Calculated properties

Th6Si2PTe3 [C2/m] | r2SCAN+rVV10 | absorption of a small sphere in water (400 to 700 nm) 13 μm²/μm³ | absorption of a small sphere in water (700 to 1350 nm) 12 μm²/μm³
La3Zn [Immm] | r2SCAN | absorption of a small sphere in water (400 to 700 nm) 16 μm²/μm³ | absorption of a small sphere in water (700 to 1350 nm) 4.0 μm²/μm³
NiFe(BO3)2 [R-3] | r2SCAN+U | absorption of a small sphere in water (400 to 700 nm) 9.9 μm²/μm³ | absorption of a small sphere in water (700 to 1350 nm) 16 μm²/μm³
Fe-Pt-Cu compound Fe2Pt3Cu2 [Cmmm] | r2SCAN | absorption of a small sphere in water (400 to 700 nm) 13 μm²/μm³ | absorption of a small sphere in water (700 to 1350 nm) 4.3 μm²/μm³
Y-Ga-Al compound YGa5Al [P4/mmm] | r2SCAN | absorption of a small sphere in water (400 to 700 nm) 11 μm²/μm³ | absorption of a small sphere in water (700 to 1350 nm) 2.2 μm²/μm³
Ba-Zn-In compound BaZn2In2 [I4/mmm] | r2SCAN | absorption of a small sphere in water (400 to 700 nm) 15 μm²/μm³ | absorption of a small sphere in water (700 to 1350 nm) 6.4 μm²/μm³
Ba2Ga4AlGe3 [P-4m2] | r2SCAN | absorption of a small sphere in water (400 to 700 nm) 11 μm²/μm³ | absorption of a small sphere in water (700 to 1350 nm) 4.2 μm²/μm³
BaNi3Cu2 [P6/mmm] | r2SCAN | absorption of a small sphere in water (400 to 700 nm) 16 μm²/μm³ | absorption of a small sphere in water (700 to 1350 nm) 4.6 μm²/μm³
strontium lanthanum nickel arsenide SrLaNi2As2 [P-3m1] | r2SCAN | absorption of a small sphere in water (400 to 700 nm) 20 μm²/μm³ | absorption of a small sphere in water (700 to 1350 nm) 8.8 μm²/μm³
sodium copper antimonide NaCu4Sb2 [R-3m] | r2SCAN | absorption of a small sphere in water (400 to 700 nm) 15 μm²/μm³ | absorption of a small sphere in water (700 to 1350 nm) 8.3 μm²/μm³
Ag-In compound Ag3In [I4/mmm] | r2SCAN | absorption of a small sphere in water (400 to 700 nm) 18 μm²/μm³ | absorption of a small sphere in water (700 to 1350 nm) 1.8 μm²/μm³
La-Ag-Ga compound LaAg6Ga2 [P4/mmm] | r2SCAN | absorption of a small sphere in water (400 to 700 nm) 26 μm²/μm³ | absorption of a small sphere in water (700 to 1350 nm) 4.0 μm²/μm³
Y2ScIn [Imm2] | r2SCAN | absorption of a small sphere in water (400 to 700 nm) 19 μm²/μm³ | absorption of a small sphere in water (700 to 1350 nm) 6.8 μm²/μm³
Zr3GeN [Cmcm] | r2SCAN | absorption of a small sphere in water (400 to 700 nm) 16 μm²/μm³ | absorption of a small sphere in water (700 to 1350 nm) 5.7 μm²/μm³
vanadium sulfide V5S4 [I4/m] | r2SCAN | absorption of a small sphere in water (400 to 700 nm) 15 μm²/μm³ | absorption of a small sphere in water (700 to 1350 nm) 4.2 μm²/μm³
Ho-Cu-Ag compound HoCu4Ag [F-43m] | r2SCAN | absorption of a small sphere in water (400 to 700 nm) 21 μm²/μm³ | absorption of a small sphere in water (700 to 1350 nm) 7.3 μm²/μm³
Ca-Au-In compound Ca4Au3In [Pmmm] | r2SCAN | absorption of a small sphere in water (400 to 700 nm) 41 μm²/μm³ | absorption of a small sphere in water (700 to 1350 nm) 3.7 μm²/μm³
lanthanum magnesium rhodium silicide La2MgRh4Si3 [P-4m2] | r2SCAN | absorption of a small sphere in water (400 to 700 nm) 17 μm²/μm³ | absorption of a small sphere in water (700 to 1350 nm) 6.1 μm²/μm³
La-Co-Al compound LaCoAl4 [Pmma] | r2SCAN | absorption of a small sphere in water (400 to 700 nm) 11 μm²/μm³ | absorption of a small sphere in water (700 to 1350 nm) 2.9 μm²/μm³
LaAg6Si2 [P4/mmm] | r2SCAN | absorption of a small sphere in water (400 to 700 nm) 23 μm²/μm³ | absorption of a small sphere in water (700 to 1350 nm) 5.9 μm²/μm³
Y3GeSe2 [P-3m1] | r2SCAN | absorption of a small sphere in water (400 to 700 nm) 17 μm²/μm³ | absorption of a small sphere in water (700 to 1350 nm) 13 μm²/μm³
TiNbGe2Sb2 [P4mm] | r2SCAN | absorption of a small sphere in water (400 to 700 nm) 6.6 μm²/μm³ | absorption of a small sphere in water (700 to 1350 nm) 3.2 μm²/μm³
Th2AsI2 [P-3m1] | r2SCAN+rVV10 | absorption of a small sphere in water (400 to 700 nm) 18 μm²/μm³ | absorption of a small sphere in water (700 to 1350 nm) 16 μm²/μm³
Ni2PdAs [Cmcm] | r2SCAN | absorption of a small sphere in water (400 to 700 nm) 19 μm²/μm³ | absorption of a small sphere in water (700 to 1350 nm) 5.4 μm²/μm³
Ni-Ir compound Ni8Ir [I4/mmm] | r2SCAN | absorption of a small sphere in water (400 to 700 nm) 12 μm²/μm³ | absorption of a small sphere in water (700 to 1350 nm) 3.1 μm²/μm³
Ca-Ag-Sn compound Ca2AgSn [Fm-3m] | r2SCAN | absorption of a small sphere in water (400 to 700 nm) 20 μm²/μm³ | absorption of a small sphere in water (700 to 1350 nm) 7.0 μm²/μm³
calcium zinc silicide CaZn6Si2 [P4/mmm] | r2SCAN | absorption of a small sphere in water (400 to 700 nm) 9.8 μm²/μm³ | absorption of a small sphere in water (700 to 1350 nm) 4.3 μm²/μm³
Ba-Pt-Ag compound Ba4PtAg2 [C2/m] | r2SCAN | absorption of a small sphere in water (400 to 700 nm) 38 μm²/μm³ | absorption of a small sphere in water (700 to 1350 nm) 8.8 μm²/μm³
Y-Mg-Zn-Ga compound Y3Mg3Zn2Ga [P-62m] | r2SCAN | absorption of a small sphere in water (400 to 700 nm) 20 μm²/μm³ | absorption of a small sphere in water (700 to 1350 nm) 4.8 μm²/μm³
barium cobalt boride BaCo2B2 [I4/mmm] | r2SCAN | absorption of a small sphere in water (400 to 700 nm) 17 μm²/μm³ | absorption of a small sphere in water (700 to 1350 nm) 7.7 μm²/μm³
Sr-Y-Co compound SrY3Co [Pm-3m] | r2SCAN | absorption of a small sphere in water (400 to 700 nm) 18 μm²/μm³ | absorption of a small sphere in water (700 to 1350 nm) 6.1 μm²/μm³
Hf-Rh-Ir-Sn compound HfRhIrSn [F-43m] | r2SCAN | absorption of a small sphere in water (400 to 700 nm) 8.7 μm²/μm³ | absorption of a small sphere in water (700 to 1350 nm) 8.7 μm²/μm³